Simulation summary

self-trapped holes (a peroxide at charge +2) in amorphous In-Ga-Zn oxide (In:Ga:Zn = 4:2:3) (on atoms within a few Å of an O site at the top of the valence band, originally bonded to Ga at 1.83 Å, Zn at 1.89 Å, Zn at 1.92 Å) was studied in HISS (remark: a learned potential made the glass; not checked against measurements, and a related check on crystals missed; a single hole may be bound too weakly; one site in one model), where its effective electron–electron correlation energy U equals -1.36 eV. a-In-Ga-O (In:Ga = 1:1) containing an O_i defect (at a site where it rests at charge 0 as a peroxide ion, with O bonded to Ga at 1.95 Å, and O bonded to Ga at 1.92 Å, Ga at 1.96 Å) was studied in HSE06 (remark: a learned potential made the glass; not checked against measurements, and a related check on crystals missed; a single hole may be bound too weakly; one site in one model), where its effective electron–electron correlation energy U equals -0.19 eV. a near-interface V_O at the 4H-SiC(112̄0)/SiO₂ interface (at a depth of 0.6 Å in amorphous SiO₂ from interface 2, with 1 C and 1 Si nearest neighbors) was studied in HSE06 (remark: one site in one model; this method missed its lab check), where its effective U for charge state +1 equals 1.41 eV. interstitial O near the interface of amorphous SiO2 on amorphous InGaZnO4 (1.1 Å into the amorphous InGaZnO4 from interface 2, bonded to 3 In at charge +2, bonded to 1 Ga + 2 Zn at charge -2) was studied in HSE06 (remark: one site in one model; the defect moves or rebonds away from this site; this method missed its lab check), where its effective U for charge state 0 equals 0.87 eV. a Ge monovacancy in the vicinity of the Si₀.₇₅Ge₀.₂₅(001)/SiO₂ interface with Si₀.₇₅Ge₀.₂₅ epitaxially strained to Si (6.3 Å from interface 1 on the Si₀.₇₅Ge₀.₂₅ side, at a site with 1 Ge and 3 Si nearest neighbours) was studied in TASK (remark: one site in one model; a nearby site is lower; a lower state of another sort isn't counted; not converged with the cell's size; the same calculation in HSE06 missed its lab check), where its effective U for charge state -1 equals 0.46 eV. interstitial H near the interface of Al2O3 on As-terminated In0.5Ga0.5As(001) (9.2 Å into the In0.5Ga0.5As from interface 1, the upper As-terminated (001) face of In0.5Ga0.5As against Al2O3, bonded to 1 As + 1 In at charge +1, bonded to 1 Ga at charge -1) was studied in HSE06 (remark: one site in one model; its depth differs with its charge; this method missed its lab check), where its effective U for charge state 0 equals -0.72 eV. Within HSE06, a peroxo defect of charge +2 arising from hole self-trapping in noncrystalline In-Zn oxide (In:Zn molar ratio 2:1) (on atoms up to a few Å from a valence-band-edge O atom initially bound to Zn at 1.88 and 1.90 Å and to In at 2.05 Å) (remark: a learned potential made the glass; not checked against measurements, and a related check on crystals missed; a single hole may be bound too weakly; one site in one model; includes a lasting rearrangement of the glass; a lower form of another sort isn't counted) is found to have an effective electron–electron correlation energy U of -1.05 eV. N on O's site in amorphous In-Ga oxide (In:Ga = 1:5) (at an O site originally bonded to Ga at 1.91 Å, Ga at 2.06 Å, Ga at 2.07 Å, In at 2.33 Å) was studied in r2SCAN (remark: a learned potential made the glass; not checked against measurements, and a related check on crystals missed; a single hole may be bound too weakly; one site in one model), where its effective electron–electron correlation energy U equals -0.18 eV. Within HSE06, near-interface H interstitial in Si₄O₅N₂/Si(001) (depth 2.5 Å in Si (interface 2), bonded to 2 Si in charge state +1 and to 1 Si in charge state -1) (remark: one site in one model; its depth differs with its charge; this method missed its lab check) is found to have an effective U for charge state 0 of -0.17 eV. Within r2SCAN, one N atom replacing one O atom in a-InGaZnO₄ at a reduced density of 5.53 g/cm³ (O site, defect-free cell: d(O–Zn) = 1.82 Å, d(O–Ga) = 1.90 Å, d(O–In) = 2.21, 2.49 Å) (remark: a learned potential made the glass; not checked against measurements, and a related check on crystals missed; a single hole may be bound too weakly; one site in one model; the holes would rather be in the valence band) is found to have an effective electron–electron correlation energy U of 0.68 eV. Within r2SCAN, nitrogen vacancy (V_N) in the vicinity of the Si₃N₄/Si(001) interface (3.2 Å from interface 1 in a-Si₃N₄, coordinated by 3 Si) (remark: one site in one model; the defect moves or rebonds away from this site; the same calculation in HSE06 missed its lab check) is found to have an effective U for charge state 0 of -0.09 eV. Within HISS, O vacancy in the vicinity of the a-Al₂O₃/a-ZrO₂ interface (3.0 Å from interface 1 in a-Al₂O₃, coordinated by 3 Al) (remark: one site in one model; not converged with the cell's size; a lower structure may be missing; the same calculation in HSE06 missed its lab check) is found to have an effective U for charge state +1 of -0.77 eV. interstitial O in amorphous In-Ga-Zn oxide (In:Ga:Zn = 1:2:1) (at a site where it rests at charge 0 as a peroxide ion, with O bonded to In at 2.11 Å, Zn at 2.11 Å, and O bonded to Ga at 1.85 Å, In at 2.32 Å) was studied in r2SCAN (remark: a learned potential made the glass; not checked against measurements, and a related check on crystals missed; a single hole may be bound too weakly; one site in one model), where its effective electron–electron correlation energy U equals -0.35 eV. H_i point defect near the interface of a-HfO₂ on a-SiO₂ (3.8 Å from interface 1 in a-HfO₂, bonded to 1 O for q = +1 and to 3 Hf for q = -1) was studied in r2SCAN (remark: one site in one model; the same calculation in HSE06 missed its lab check), where its effective U for charge state 0 equals -3.93 eV. a Si dangling bond (backed by two Si and one O) near the interface of HfO2/nitrided SiO2 on Si(001) (0.4 Å into the Si from interface 1, the upper (001) face of Si against SiO2) was studied in HISS (remark: one site in one model; the same calculation in HSE06 failed its lab check), where its effective U for charge state 0 equals 1.07 eV. Within r2SCAN, a Ga vacancy near the interface of Al2O3 on GaN(0001) (1.6 Å into the GaN from interface 2, the N face, (000-1), of GaN against Al2O3, at a site bonded to 4 N) (remark: one site in one model; the defect moves or rebonds away from this site; not converged with the cell's size; the same calculation in HSE06 missed its lab check) is found to have an effective U for charge state +3 of 0.60 eV.